Relaxed structures from a DFT study of B on Si's site next to Ge on Si's site in Si3N4 (P63/m)

They can include metastable forms and reference structures, such as a clean host or a free molecule. Learned potentials proposed many of the starting structures, and made any amorphous part.

A periodic cell (BGeN96Si70, net moment 1 μB), relaxed in HSE06:
168
Lattice="0 -13.1593 0 11.3963 -6.5797 0 -3.7988 6.5797 11.6104" pbc="T T T"
N 8.618 -15.33 0.728
Si 5.385 -14.682 0.731
Si 10.024 -14.319 0.725
N 5.218 -12.954 0.732
N 1.372 -11.193 0.726
N 8.969 -11.195 0.733
Si -0.216 -10.497 0.73
Si 7.39 -10.491 0.738
N 0.002 -8.782 0.714
N 4.811 -8.755 0.708
Si 1.588 -8.098 0.709
Si 6.202 -7.723 0.698
N 1.403 -6.374 0.719
N 8.999 -6.372 0.731
N 5.176 -4.578 0.711
Si 3.581 -3.9 0.72
N 0.989 -2.158 0.746
N 3.788 -2.186 0.727
Si 2.402 -1.153 0.733
N 7.586 -8.768 0.825
Si 9.195 -8.086 0.812
N 6.182 -6.727 2.095
N 10.378 -17.582 2.182
Si 7.823 -15.831 2.185
N 6.229 -15.137 2.18
N 2.396 -13.363 2.18
N 10.011 -13.372 2.173
Si 5.178 -12.01 2.184
Si 9.824 -11.653 2.174
Si 2.209 -11.643 2.175
N 3.801 -10.972 2.169
N 6.587 -10.98 2.193
Si 4.005 -9.259 2.163
N 2.427 -8.545 2.164
Si 8.981 -5.469 2.207
Si 1.375 -5.417 2.171
Si 6.016 -5.011 2.162
N -0.002 -4.37 2.174
N 2.787 -4.412 2.173
N 7.619 -4.385 2.193
Si 0.166 -2.639 2.208
N 9.994 -8.491 2.292
N 8.621 -15.317 3.635
Si 5.396 -14.688 3.636
Si 10.031 -14.312 3.632
N 5.217 -12.96 3.632
N 8.983 -11.263 3.63
N 1.382 -11.186 3.626
Si 7.438 -10.551 3.63
Si -0.208 -10.495 3.626
N 0.007 -8.779 3.624
N 4.808 -8.793 3.622
N 7.793 -8.78 3.627
Si 1.593 -8.095 3.621
B 9.3 -8.025 3.627
Ge 6.26 -7.684 3.624
N 8.998 -6.471 3.626
N 1.404 -6.369 3.625
N 5.179 -4.6 3.627
Si 3.586 -3.908 3.627
N 1.038 -2.18 3.626
N 3.805 -2.194 3.631
Si 2.424 -1.157 3.626
Si 8.981 -5.469 5.046
Si 0.166 -2.639 5.043
N -1.402 -1.911 4.961
Si 5.179 -12.011 5.08
Si 2.209 -11.643 5.076
N 3.802 -10.973 5.086
N 6.587 -10.981 5.068
Si 4.006 -9.259 5.082
N 2.428 -8.545 5.076
N -1.386 -6.793 5.091
Si 1.375 -5.416 5.078
Si -1.572 -5.073 5.087
Si 6.016 -5.011 5.092
N -0.003 -4.37 5.078
N 2.787 -4.412 5.081
N 7.619 -4.384 5.066
Si 7.822 -2.671 5.086
N 6.227 -1.979 5.093
N 2.396 -0.204 5.073
N -1.018 2.157 5.069
N 6.183 -6.727 5.154
N 7.587 -8.768 6.43
Si 9.196 -8.085 6.441
N 8.614 -15.328 6.545
N 5.22 -12.955 6.533
N 1.372 -11.192 6.525
N 8.97 -11.195 6.528
Si -0.216 -10.496 6.52
Si 7.39 -10.492 6.523
N 0.001 -8.781 6.53
N 4.815 -8.756 6.534
Si 1.588 -8.098 6.528
Si -1.374 -7.739 6.541
Si 6.204 -7.723 6.55
N 1.404 -6.373 6.53
N 8.998 -6.372 6.521
N 5.175 -4.578 6.544
Si 3.581 -3.9 6.535
N 0.989 -2.159 6.506
N 3.787 -2.187 6.539
Si 5.385 -1.524 6.545
Si 2.401 -1.153 6.519
N -1.397 -1.975 7.929
Si 5.179 -12.008 7.986
N 3.798 -10.969 7.984
N 6.578 -10.978 7.975
Si 4.005 -9.254 7.987
N 2.423 -8.547 7.983
N -1.408 -6.786 7.99
N 6.183 -6.781 7.996
Si 1.374 -5.425 7.983
Si -1.593 -5.063 7.984
Si 6.005 -5.052 7.989
N -0.005 -4.386 7.978
N 2.776 -4.402 7.987
N 7.595 -4.384 7.983
Si 0.192 -2.669 7.955
Si 7.802 -2.669 7.995
N 6.214 -1.97 8.006
N 2.386 -0.205 7.971
Si -2.423 1.153 7.968
Si 2.206 1.519 7.975
N -1.022 2.172 7.975
Si 7.383 -10.488 9.432
N -0.006 -8.772 9.434
N 4.812 -8.754 9.438
N 7.591 -8.773 9.401
Si 1.586 -8.098 9.435
Si -1.387 -7.734 9.442
Si 6.212 -7.733 9.44
N 1.41 -6.372 9.438
N -2.43 -4.612 9.433
N 5.165 -4.611 9.441
Si 3.583 -3.906 9.44
N 1.001 -2.17 9.41
Si -2.213 -1.518 9.396
Si 2.406 -1.154 9.417
N -2.393 0.205 9.421
N 5.209 0.206 9.441
N 1.37 1.972 9.425
Si -0.216 2.673 9.426
N 3.788 -2.191 9.463
Si 5.383 -1.519 9.468
N -2.796 4.413 9.451
Si 5.176 -12.007 10.895
N 3.797 -10.966 10.888
N 6.577 -10.986 10.884
Si 4.007 -9.251 10.891
N 2.422 -8.547 10.887
N -1.412 -6.784 10.891
N 6.191 -6.786 10.888
Si 1.377 -5.426 10.89
Si -1.594 -5.062 10.885
Si 6.006 -5.061 10.889
N -0.003 -4.388 10.881
N 2.777 -4.396 10.897
N 7.593 -4.386 10.884
Si 0.201 -2.672 10.865
Si 7.791 -2.668 10.906
N -1.382 -1.968 10.858
N 6.199 -1.976 10.935
N 2.382 -0.202 10.863
Si -2.423 1.152 10.876
Si 2.206 1.527 10.876
N -1.022 2.174 10.879

A periodic cell (BGeN96Si70, charge -1), relaxed in HSE06:
168
Lattice="0 -13.1593 0 11.3963 -6.5797 0 -3.7988 6.5797 11.6104" pbc="T T T"
N 8.618 -15.332 0.729
Si 5.386 -14.679 0.733
Si 10.024 -14.317 0.731
N 5.218 -12.952 0.733
N 1.373 -11.193 0.727
N 8.966 -11.195 0.733
Si -0.218 -10.5 0.735
Si 7.385 -10.477 0.736
N 0.001 -8.783 0.725
N 4.812 -8.752 0.708
N 7.586 -8.767 0.723
Si 1.59 -8.101 0.715
Si 6.214 -7.725 0.693
N 1.404 -6.375 0.72
N 8.999 -6.378 0.73
N 5.176 -4.579 0.711
Si 3.583 -3.902 0.721
N 0.995 -2.163 0.743
N 3.79 -2.187 0.726
Si 2.402 -1.155 0.733
Si 9.186 -8.1 0.806
N 6.187 -6.737 2.094
N 10.376 -17.588 2.185
Si 7.821 -15.838 2.185
N 6.23 -15.135 2.181
N 2.394 -13.363 2.179
N 10.01 -13.37 2.176
Si 5.197 -11.997 2.186
Si 2.216 -11.641 2.176
Si 9.814 -11.644 2.181
N 3.806 -10.969 2.169
N 6.59 -10.968 2.193
Si 4.019 -9.252 2.172
N 2.43 -8.547 2.167
Si 8.976 -5.484 2.213
Si 1.371 -5.415 2.172
Si 6.017 -5.032 2.163
N -0.003 -4.371 2.173
N 2.788 -4.414 2.173
N 7.616 -4.388 2.19
Si 0.153 -2.633 2.206
N 9.988 -8.503 2.278
N 8.622 -15.321 3.635
Si 5.396 -14.681 3.635
Si 10.029 -14.311 3.633
N 5.22 -12.956 3.632
N 8.975 -11.258 3.632
N 1.384 -11.185 3.626
Si -0.21 -10.499 3.627
Si 7.45 -10.456 3.631
N 0.006 -8.78 3.628
N 4.817 -8.78 3.624
N 7.796 -8.784 3.628
Si 1.595 -8.097 3.622
B 9.211 -8.092 3.628
Ge 6.343 -7.724 3.626
N 8.981 -6.479 3.628
N 1.403 -6.371 3.625
N 5.181 -4.605 3.628
Si 3.591 -3.91 3.627
N 1.032 -2.181 3.626
N 3.805 -2.194 3.629
Si 2.418 -1.16 3.626
Si 8.976 -5.484 5.042
Si 0.152 -2.633 5.046
N -1.409 -1.923 4.977
Si 5.197 -11.998 5.079
Si 2.217 -11.641 5.075
N 3.806 -10.97 5.087
N 6.59 -10.968 5.07
Si 4.02 -9.252 5.076
N 2.431 -8.547 5.077
N -1.387 -6.791 5.091
Si 1.371 -5.415 5.078
Si -1.583 -5.065 5.082
Si 6.017 -5.031 5.093
N -0.003 -4.371 5.081
N 2.788 -4.414 5.08
N 7.616 -4.388 5.07
Si 7.821 -2.678 5.085
N 6.229 -1.976 5.09
N 2.394 -0.204 5.072
N -1.021 2.152 5.069
N 6.188 -6.737 5.157
Si 9.186 -8.1 6.449
N 8.616 -15.33 6.542
N 5.219 -12.953 6.532
N 1.373 -11.191 6.523
N 8.965 -11.197 6.532
Si -0.218 -10.499 6.518
Si 7.385 -10.478 6.527
N 0.001 -8.783 6.531
N 4.815 -8.752 6.539
N 7.587 -8.767 6.534
Si 1.59 -8.101 6.527
Si -1.374 -7.737 6.538
N 1.404 -6.375 6.529
N 8.999 -6.378 6.525
N 5.176 -4.579 6.544
Si 3.583 -3.901 6.533
N 0.994 -2.165 6.509
N 3.789 -2.187 6.531
Si 5.386 -1.521 6.541
Si 2.401 -1.155 6.517
Si 6.216 -7.725 6.558
N -1.389 -1.973 7.941
Si 5.18 -12.009 7.987
N 3.798 -10.969 7.986
N 6.577 -10.985 7.983
Si 4.008 -9.254 7.985
N 2.423 -8.548 7.983
N -1.408 -6.786 7.989
N 6.176 -6.777 8.006
Si 1.374 -5.427 7.982
Si -1.595 -5.061 7.981
Si 6.003 -5.052 7.991
N -0.005 -4.388 7.981
N 2.777 -4.407 7.984
N 7.595 -4.385 7.985
Si 0.194 -2.669 7.958
Si 7.803 -2.671 7.993
N 6.218 -1.967 8.001
N 2.382 -0.204 7.967
Si -2.425 1.147 7.966
Si 2.206 1.52 7.974
N -1.022 2.17 7.975
Si 7.381 -10.487 9.436
N -0.006 -8.773 9.434
N 4.812 -8.754 9.44
N 7.591 -8.773 9.434
Si 1.587 -8.1 9.435
Si -1.387 -7.734 9.441
Si 6.214 -7.732 9.446
N 1.407 -6.375 9.436
N -2.431 -4.613 9.435
N 5.166 -4.606 9.443
Si 3.581 -3.905 9.439
N 1.007 -2.174 9.413
N 3.789 -2.191 9.432
Si -2.213 -1.522 9.402
Si 2.408 -1.153 9.414
N -2.393 0.203 9.423
N 5.204 0.203 9.441
N 1.37 1.976 9.423
Si -0.217 2.672 9.425
N -2.791 4.409 9.448
Si 5.384 -1.522 9.463
Si 5.174 -12.013 10.899
N 3.797 -10.966 10.887
N 6.576 -10.99 10.889
Si 4.008 -9.253 10.892
N 2.423 -8.547 10.888
N -1.413 -6.785 10.89
N 6.189 -6.784 10.894
Si 1.379 -5.427 10.89
Si -1.593 -5.061 10.886
Si 6.003 -5.058 10.894
N -0.003 -4.389 10.88
N 2.778 -4.404 10.891
N 7.594 -4.387 10.883
Si 0.205 -2.672 10.87
Si 7.793 -2.668 10.904
N -1.379 -1.969 10.864
N 6.208 -1.973 10.923
N 2.374 -0.198 10.855
Si -2.425 1.151 10.877
Si 2.205 1.526 10.875
N -1.022 2.172 10.879

A periodic cell (BGeN96Si70, net moment 1 μB), relaxed in DD-r2SCAN (24.8% exact exchange):
168
Lattice="0 -13.1054 0 11.3496 -6.5527 0 -3.7832 6.5527 11.5686" pbc="T T T"
N 8.581 -15.269 0.725
Si 5.364 -14.62 0.727
Si 9.982 -14.262 0.722
N 5.197 -12.899 0.729
N 8.935 -11.151 0.73
N 1.369 -11.148 0.723
Si -0.212 -10.454 0.727
Si 7.363 -10.447 0.734
N 0.002 -8.746 0.712
N 4.79 -8.721 0.706
Si 1.581 -8.063 0.706
Si 6.177 -7.696 0.696
N 1.399 -6.345 0.716
N 8.963 -6.344 0.727
N 5.158 -4.561 0.708
Si 3.57 -3.885 0.717
N 0.986 -2.152 0.742
N 3.774 -2.178 0.724
Si 2.392 -1.151 0.73
N 7.556 -8.733 0.821
Si 9.157 -8.051 0.807
N 6.158 -6.704 2.089
N 10.339 -17.508 2.173
Si 7.789 -15.767 2.176
N 6.202 -15.074 2.172
N 2.387 -13.311 2.171
N 9.97 -13.32 2.165
Si 5.158 -11.959 2.175
Si 2.201 -11.599 2.167
Si 9.786 -11.607 2.165
N 3.786 -10.928 2.161
N 6.562 -10.935 2.184
Si 3.985 -9.221 2.154
N 2.415 -8.51 2.155
Si 1.373 -5.393 2.163
Si 8.947 -5.444 2.197
Si 5.993 -4.995 2.154
N -0.001 -4.353 2.166
N 2.779 -4.393 2.165
N 7.588 -4.367 2.184
Si 0.166 -2.629 2.199
N 9.955 -8.455 2.28
N 8.585 -15.256 3.621
Si 5.374 -14.625 3.622
Si 9.989 -14.256 3.619
N 5.196 -12.904 3.619
N 8.949 -11.216 3.617
N 1.378 -11.143 3.612
Si -0.204 -10.452 3.612
Si 7.408 -10.518 3.617
N 4.783 -8.758 3.609
N 0.007 -8.743 3.611
N 7.751 -8.746 3.614
Si 1.586 -8.06 3.607
B 9.273 -7.985 3.613
Ge 6.223 -7.653 3.611
N 8.965 -6.439 3.613
N 1.399 -6.342 3.611
N 5.161 -4.584 3.614
Si 3.575 -3.892 3.614
N 1.033 -2.173 3.612
N 3.791 -2.186 3.617
Si 2.414 -1.155 3.613
N -1.395 -1.902 4.946
Si 8.947 -5.443 5.029
N 7.588 -4.366 5.048
Si 0.165 -2.629 5.026
Si 5.159 -11.96 5.062
Si 2.201 -11.599 5.058
N 3.786 -10.928 5.067
N 6.562 -10.936 5.05
Si 3.986 -9.222 5.064
N 2.416 -8.509 5.058
N -1.38 -6.767 5.072
N 6.159 -6.704 5.133
Si 1.372 -5.393 5.059
Si -1.564 -5.055 5.069
Si 5.994 -4.995 5.074
N -0.001 -4.353 5.06
N 2.778 -4.392 5.063
Si 7.788 -2.66 5.067
N 6.201 -1.969 5.074
N 2.388 -0.206 5.055
N -1.011 2.15 5.05
N 7.557 -8.733 6.407
Si 9.157 -8.05 6.419
N 8.577 -15.267 6.52
N 5.198 -12.9 6.509
N 8.936 -11.151 6.504
N 1.37 -11.148 6.501
Si -0.212 -10.454 6.497
Si 7.364 -10.448 6.5
N 0.002 -8.745 6.507
N 4.794 -8.722 6.51
Si 1.581 -8.063 6.504
Si -1.369 -7.709 6.517
Si 6.179 -7.695 6.526
N 1.399 -6.344 6.506
N 8.961 -6.344 6.498
N 5.157 -4.562 6.519
Si 3.57 -3.885 6.511
N 0.986 -2.153 6.483
N 3.773 -2.178 6.515
Si 5.364 -1.515 6.521
Si 2.392 -1.151 6.495
N 6.554 -10.933 7.946
N -0.004 -4.369 7.949
Si 0.19 -2.658 7.926
N -1.392 -1.966 7.9
N 2.378 -0.207 7.942
Si -2.411 1.15 7.939
Si 2.198 1.509 7.947
N -1.015 2.164 7.946
Si 5.16 -11.957 7.957
N 3.783 -10.925 7.955
Si 3.987 -9.216 7.957
N 2.412 -8.511 7.953
N -1.402 -6.761 7.96
N 6.159 -6.757 7.966
Si 1.371 -5.401 7.954
Si -1.584 -5.045 7.955
Si 5.982 -5.035 7.96
N 2.767 -4.384 7.958
N 7.565 -4.367 7.954
Si 7.768 -2.658 7.966
N 6.188 -1.961 7.976
Si 7.356 -10.446 9.398
N -0.005 -8.736 9.399
N 4.792 -8.719 9.403
N 7.561 -8.737 9.369
Si 1.58 -8.063 9.401
Si -1.382 -7.705 9.408
Si 6.186 -7.704 9.405
N 1.405 -6.344 9.403
N -2.417 -4.594 9.399
N 5.147 -4.594 9.406
Si 3.572 -3.891 9.405
N 0.997 -2.163 9.376
N 3.774 -2.183 9.427
Si -2.204 -1.51 9.362
Si 5.361 -1.511 9.433
Si 2.396 -1.151 9.383
N -2.383 0.206 9.386
N 5.189 0.207 9.406
N 1.367 1.962 9.391
Si -0.212 2.661 9.392
N -2.785 4.393 9.416
N 3.782 -10.921 10.848
N 6.553 -10.94 10.844
N 2.411 -8.512 10.847
N 6.166 -6.76 10.849
Si -1.586 -5.044 10.846
Si 5.983 -5.043 10.849
N -0.002 -4.37 10.841
N 7.563 -4.369 10.845
Si 0.199 -2.661 10.826
N -1.377 -1.96 10.819
N 2.374 -0.205 10.824
Si -2.411 1.149 10.836
Si 2.199 1.517 10.836
N -1.015 2.166 10.84
Si 5.157 -11.956 10.855
Si 3.989 -9.213 10.851
N -1.405 -6.759 10.851
Si 1.375 -5.402 10.85
N 2.769 -4.377 10.857
Si 7.758 -2.657 10.866
N 6.173 -1.967 10.894

A periodic cell (BGeN96Si70, charge -1), relaxed in DD-r2SCAN (24.8% exact exchange):
168
Lattice="0 -13.1054 0 11.3496 -6.5527 0 -3.7832 6.5527 11.5686" pbc="T T T"
N 8.581 -15.27 0.726
Si 5.364 -14.616 0.729
Si 9.982 -14.26 0.728
N 5.197 -12.897 0.73
N 8.932 -11.15 0.73
N 1.37 -11.148 0.724
Si -0.214 -10.457 0.732
Si 7.358 -10.435 0.733
N 0.002 -8.747 0.722
N 4.791 -8.717 0.706
N 7.556 -8.731 0.72
Si 1.584 -8.065 0.712
Si 6.188 -7.696 0.691
N 1.399 -6.346 0.717
N 8.962 -6.349 0.727
N 5.157 -4.562 0.709
Si 3.572 -3.886 0.718
N 0.991 -2.156 0.74
N 3.776 -2.177 0.723
Si 2.392 -1.152 0.73
Si 9.148 -8.064 0.801
N 6.162 -6.713 2.088
N 10.336 -17.514 2.176
Si 7.787 -15.773 2.177
N 6.203 -15.071 2.172
N 2.386 -13.31 2.171
N 9.969 -13.317 2.168
Si 5.178 -11.946 2.178
Si 2.209 -11.595 2.168
Si 9.775 -11.598 2.173
N 3.791 -10.924 2.161
N 6.565 -10.922 2.184
Si 4 -9.213 2.164
N 2.418 -8.511 2.159
Si 8.942 -5.459 2.204
Si 1.368 -5.391 2.164
Si 5.993 -5.014 2.155
N -0.002 -4.354 2.165
N 2.779 -4.394 2.165
N 7.585 -4.37 2.181
Si 0.152 -2.623 2.197
N 9.947 -8.469 2.265
N 8.585 -15.26 3.621
Si 5.374 -14.618 3.621
Si 9.987 -14.254 3.62
N 5.199 -12.9 3.619
N 8.941 -11.211 3.618
N 1.381 -11.14 3.612
Si -0.206 -10.456 3.613
Si 7.422 -10.414 3.618
N 0.007 -8.744 3.614
N 4.796 -8.745 3.611
N 7.759 -8.749 3.615
Si 1.588 -8.061 3.609
B 9.171 -8.058 3.614
Ge 6.313 -7.695 3.612
N 8.945 -6.446 3.614
N 1.399 -6.342 3.612
N 5.162 -4.587 3.614
Si 3.58 -3.894 3.613
N 1.027 -2.173 3.613
N 3.791 -2.185 3.615
Si 2.408 -1.157 3.612
Si 8.942 -5.458 5.024
Si 0.151 -2.623 5.028
N -1.403 -1.916 4.963
Si 5.178 -11.946 5.06
Si 2.209 -11.595 5.056
N 3.791 -10.924 5.068
N 6.566 -10.922 5.052
Si 4.001 -9.213 5.058
N 2.419 -8.511 5.059
N -1.381 -6.765 5.072
N 6.163 -6.713 5.137
Si 1.368 -5.39 5.059
Si -1.575 -5.046 5.063
Si 5.994 -5.014 5.074
N -0.003 -4.354 5.063
N 2.779 -4.394 5.062
N 7.585 -4.369 5.052
Si 7.787 -2.667 5.066
N 6.202 -1.965 5.071
N 2.385 -0.205 5.053
N -1.014 2.145 5.051
Si 9.148 -8.064 6.427
N 8.579 -15.268 6.518
N 5.198 -12.897 6.508
N 8.931 -11.152 6.508
N 1.371 -11.146 6.499
Si -0.214 -10.456 6.494
Si 7.358 -10.436 6.503
N 0.002 -8.746 6.507
N 4.794 -8.717 6.514
N 7.556 -8.732 6.51
Si 1.583 -8.064 6.503
Si -1.369 -7.707 6.514
Si 6.19 -7.695 6.533
N 1.399 -6.346 6.506
N 8.962 -6.349 6.501
N 5.157 -4.562 6.52
Si 3.572 -3.885 6.509
N 0.99 -2.157 6.486
N 3.775 -2.178 6.508
Si 5.364 -1.511 6.517
Si 2.391 -1.152 6.493
Si 0.192 -2.657 7.929
N -1.385 -1.963 7.913
N 2.374 -0.205 7.939
Si -2.412 1.145 7.937
Si 2.199 1.511 7.945
N -1.015 2.163 7.946
Si 5.161 -11.958 7.958
N 3.783 -10.924 7.957
N 6.553 -10.939 7.954
Si 3.99 -9.215 7.956
N 2.412 -8.512 7.954
N -1.401 -6.761 7.96
N 6.152 -6.751 7.976
Si 1.371 -5.402 7.953
Si -1.587 -5.042 7.952
Si 5.98 -5.034 7.962
N -0.004 -4.37 7.952
N 2.768 -4.387 7.955
N 7.565 -4.367 7.956
Si 7.77 -2.659 7.963
N 6.191 -1.958 7.971
Si 7.354 -10.445 9.402
N -0.005 -8.736 9.4
N 4.792 -8.719 9.405
N 7.561 -8.737 9.399
Si 1.58 -8.063 9.401
Si -1.382 -7.704 9.406
Si 6.187 -7.702 9.411
N 1.401 -6.346 9.402
N -2.418 -4.595 9.4
N 5.148 -4.588 9.409
Si 3.57 -3.889 9.404
N 1.001 -2.166 9.38
N 3.775 -2.182 9.398
Si -2.204 -1.513 9.368
Si 5.361 -1.512 9.429
Si 2.398 -1.15 9.38
N -2.383 0.205 9.389
N 5.183 0.205 9.407
N 1.367 1.967 9.389
Si -0.213 2.661 9.391
N -2.78 4.39 9.413
N 3.782 -10.921 10.847
N 6.552 -10.943 10.849
N 2.412 -8.51 10.848
Si -1.585 -5.043 10.846
N -0.002 -4.371 10.841
N 7.564 -4.369 10.844
Si 0.203 -2.661 10.831
N -1.375 -1.96 10.825
N 2.366 -0.2 10.816
Si -2.412 1.149 10.837
Si 2.197 1.517 10.836
N -1.015 2.165 10.84
Si 5.155 -11.961 10.859
Si 3.989 -9.215 10.852
N -1.406 -6.759 10.85
N 6.164 -6.758 10.854
Si 1.376 -5.402 10.851
Si 5.98 -5.04 10.854
N 2.769 -4.385 10.851
Si 7.759 -2.656 10.864
N 6.182 -1.963 10.883

A periodic cell (BGeN96Si70, net moment 1 μB), relaxed in r2SCAN:
168
Lattice="0 -13.173 0 11.4081 -6.5865 0 -3.8027 6.5865 11.6245" pbc="T T T"
N 8.625 -15.347 0.728
Si 5.391 -14.695 0.732
Si 10.033 -14.336 0.726
N 5.225 -12.965 0.733
N 1.376 -11.206 0.726
N 8.981 -11.208 0.733
Si -0.213 -10.509 0.731
Si 7.4 -10.505 0.738
N 0.002 -8.791 0.714
N 4.814 -8.765 0.709
Si 1.59 -8.105 0.711
Si 6.205 -7.733 0.699
N 1.407 -6.379 0.719
N 9.011 -6.378 0.731
N 5.183 -4.585 0.712
Si 3.588 -3.905 0.72
N 0.99 -2.162 0.746
N 3.793 -2.189 0.727
Si 2.404 -1.156 0.734
N 7.594 -8.777 0.81
Si 9.205 -8.092 0.81
N 6.188 -6.737 2.097
N 10.391 -17.6 2.184
Si 7.829 -15.848 2.187
N 6.234 -15.151 2.183
N 2.398 -13.379 2.182
N 10.021 -13.388 2.176
Si 5.188 -12.019 2.187
Si 2.213 -11.658 2.178
Si 9.835 -11.667 2.177
N 3.806 -10.983 2.171
N 6.597 -10.99 2.196
Si 4.009 -9.267 2.167
N 2.429 -8.553 2.166
Si 8.992 -5.474 2.21
Si 1.38 -5.422 2.174
Si 6.023 -5.022 2.165
N -0.001 -4.377 2.177
N 2.793 -4.416 2.175
N 7.626 -4.39 2.195
Si 0.165 -2.643 2.21
N 10.004 -8.502 2.29
N 8.629 -15.334 3.639
Si 5.402 -14.699 3.639
Si 10.04 -14.33 3.636
N 5.223 -12.971 3.636
N 8.995 -11.273 3.634
N 1.386 -11.2 3.63
Si -0.205 -10.507 3.63
Si 7.452 -10.548 3.634
N 0.007 -8.788 3.628
N 4.813 -8.802 3.627
N 7.804 -8.792 3.631
Si 1.595 -8.102 3.625
B 9.294 -8.041 3.631
Ge 6.28 -7.702 3.628
N 9.005 -6.475 3.63
N 1.407 -6.375 3.629
N 5.187 -4.607 3.631
Si 3.594 -3.912 3.631
N 1.037 -2.184 3.63
N 3.81 -2.196 3.635
Si 2.425 -1.16 3.63
Si 0.165 -2.643 5.049
N -1.404 -1.915 4.971
Si 5.189 -12.02 5.085
Si 2.214 -11.658 5.082
N 3.807 -10.984 5.092
N 6.597 -10.991 5.073
Si 4.01 -9.268 5.086
N 2.43 -8.553 5.082
N -1.388 -6.802 5.096
Si 8.992 -5.473 5.051
Si 1.38 -5.421 5.084
Si -1.574 -5.081 5.092
Si 6.024 -5.022 5.097
N -0.001 -4.376 5.084
N 2.792 -4.415 5.087
N 7.626 -4.389 5.073
Si 7.828 -2.674 5.091
N 6.233 -1.979 5.098
N 2.399 -0.206 5.079
N -1.017 2.159 5.074
N 6.189 -6.737 5.16
N 5.226 -12.966 6.54
N 1.376 -11.205 6.532
N 8.981 -11.208 6.536
Si -0.213 -10.508 6.527
Si 7.401 -10.505 6.53
N 0.002 -8.791 6.538
N 4.818 -8.767 6.543
N 7.595 -8.778 6.453
Si 1.59 -8.105 6.535
Si 9.205 -8.092 6.451
Si -1.376 -7.749 6.547
N 1.407 -6.378 6.538
N 9.009 -6.378 6.529
Si 3.588 -3.905 6.542
N 0.99 -2.163 6.514
N 3.792 -2.189 6.547
Si 2.404 -1.156 6.526
N 8.622 -15.345 6.552
Si 6.207 -7.732 6.558
N 5.183 -4.585 6.551
Si 5.391 -1.522 6.552
N -1.398 -1.975 7.94
Si 5.186 -12.019 7.995
N 3.802 -10.981 7.994
N 6.588 -10.991 7.984
Si 4.007 -9.264 7.996
N 2.425 -8.555 7.992
N -1.409 -6.795 7.999
N 6.189 -6.79 8.006
Si 1.379 -5.43 7.992
Si -1.592 -5.071 7.993
Si 6.013 -5.06 7.998
N -0.004 -4.392 7.988
N 2.781 -4.407 7.996
N 7.604 -4.389 7.992
Si 0.191 -2.672 7.965
Si 7.809 -2.672 8.004
N 6.22 -1.971 8.014
N 2.389 -0.208 7.98
Si -2.423 1.155 7.977
Si 2.209 1.518 7.985
N -1.02 2.175 7.984
Si 7.394 -10.501 9.443
N -0.005 -8.781 9.445
N 4.816 -8.764 9.449
N 7.599 -8.782 9.413
Si 1.588 -8.105 9.446
N 1.412 -6.378 9.449
N -2.43 -4.618 9.444
N 1.002 -2.174 9.422
Si -2.215 -1.517 9.408
Si 2.407 -1.157 9.428
N -2.395 0.207 9.432
N 1.373 1.973 9.436
Si -0.213 2.675 9.437
Si -1.39 -7.744 9.453
Si 6.216 -7.743 9.451
N 5.173 -4.617 9.452
Si 3.59 -3.912 9.451
N 3.793 -2.194 9.474
Si 5.389 -1.518 9.478
N 5.215 0.207 9.452
N -2.799 4.416 9.461
Si 5.184 -12.018 10.908
N 3.802 -10.977 10.901
N 6.587 -10.997 10.897
Si 4.009 -9.261 10.904
N 2.424 -8.555 10.9
N -1.413 -6.793 10.903
N 6.198 -6.795 10.901
Si 1.381 -5.43 10.903
Si -1.594 -5.07 10.898
Si 6.014 -5.069 10.902
N -0.002 -4.393 10.893
N 2.783 -4.402 10.91
N 7.602 -4.391 10.897
Si 0.199 -2.676 10.878
Si 7.798 -2.671 10.918
N -1.384 -1.97 10.872
N 6.207 -1.977 10.945
N 2.384 -0.204 10.875
Si -2.423 1.155 10.889
Si 2.21 1.526 10.889
N -1.021 2.177 10.892
